Simulation summary

Formula; Theory; Remark; Barrier height from the separately adsorbed reactants [eV]
elementary step C₂H₂* + O* → CHC* + OH* on Mo(321); rev-vdW-DF2; this method missed its lab check; 1.38
H₂* + F* -> HF* + H* step on the Rh(111) slab; r²SCAN+rVV10//rev-vdW-DF2; "the same calculation in rev-vdW-DF2 missed its lab check; the slab's lower magnetic state isn't used"; 0.32
elementary step CH₃N(C)CH₂* + O* → CH₃N(C)CH* + OH* on Ru(0001); r²SCAN+rVV10//rev-vdW-DF2; the same calculation in rev-vdW-DF2 missed its lab check; 1.73
elementary step CH₃CH₂OH* + Br* → CH₃CH₂O* + HBr* on W(110); rev-vdW-DF2; this method missed its lab check; 1.30
cyclo[CCCH₂CH₂CCCH₂CH₂]_ad + O_ad → cyclo[CCCH₂CH₂CCCH₂CH]_ad + OH_ad on the (211) surface of Ir; r²SCAN+rVV10//rev-vdW-DF2; the same calculation in rev-vdW-DF2 missed its lab check; 1.69